Simulation summary

Crystal; Symmetry; Functional; Result
Ti2MoIn; #123; r²SCAN; "first-neighbor distance r(Ti–Mo) 2.72 Å; first-neighbor distance r(Ti–In) 2.94 Å"
Rh2PtGe4; #12; r²SCAN; "first-neighbor distance r(Rh–Ge) 2.46 Å; first-neighbor distance r(Pt–Ge) 2.54 Å"
Pd3AuSn2; #164; r²SCAN; "first-neighbor distance r(Pd–Sn) 2.67 Å; first-neighbor distance r(Pd–Au) 2.87 Å"
ScHf5Rh6; #65; r²SCAN; "first-neighbor distance r(Hf–Rh) 2.79 Å; first-neighbor distance r(Sc–Rh) 2.83 Å"
KAgPd2F8; P2/m; r²SCAN; "first-neighbor distance r(Pd–F) 1.93 Å; first-neighbor distance r(Ag–F) 2.35 Å; first-neighbor distance r(K–F) 2.50 Å"
Y2Fe12P7; #174; r²SCAN; "first-neighbor distance r(Fe–P) 2.19 Å; first-neighbor distance r(Y–P) 2.84 Å"
KPu(SO4)2; #2; r2SCAN+U; "first-neighbor distance r(S–O) 1.47 Å; first-neighbor distance r(Pu–O) 2.43 Å; first-neighbor distance r(K–O) 2.67 Å"
Y2Co2SiC; Immm; r²SCAN; "first-neighbor distance r(Co–C) 1.77 Å; first-neighbor distance r(Co–Si) 2.28 Å; first-neighbor distance r(Y–C) 2.51 Å"
SrNi2Sb2; #129; r²SCAN; "first-neighbor distance r(Ni–Sb) 2.57 Å; first-neighbor distance r(Sr–Ni) 3.34 Å"
NiRh14Ir; Amm2; r²SCAN; "first-neighbor distance r(Ni–Rh) 2.65 Å; first-neighbor distance r(Rh–Ir) 2.66 Å; smallest rhodium–rhodium separation d_min 2.66 Å"
Y4PtS3; #65; r²SCAN; "first-neighbor distance r(Y–Pt) 2.77 Å; first-neighbor distance r(Y–S) 2.80 Å"
Tl2NiPu3O12; #12; r²SCAN; "first-neighbor distance r(Pu–O) 1.85 Å; first-neighbor distance r(Ni–O) 1.98 Å; first-neighbor distance r(Tl–O) 2.84 Å"
Ba3ZnTiWO9; P63mc; r²SCAN; "first-neighbor distance r(Ti–O) 1.84 Å; first-neighbor distance r(W–O) 1.88 Å; first-neighbor distance r(Zn–O) 2.06 Å; first-neighbor distance r(Ba–O) 2.87 Å"
CaSb2; #63; r2SCAN+rVV10; "smallest antimony–antimony separation d_min 2.94 Å; first-neighbor distance r(Ca–Sb) 3.24 Å"
TcRh6Sn; P4/mmm; r²SCAN; "smallest rhodium–rhodium separation d_min 2.66 Å; first-neighbor distance r(Tc–Rh) 2.66 Å; first-neighbor distance r(Rh–Sn) 2.72 Å"
Rb3FeBr5; Ibam; r2SCAN+U+rVV10; "first-neighbor distance r(Fe–Br) 2.44 Å; first-neighbor distance r(Rb–Br) 3.35 Å"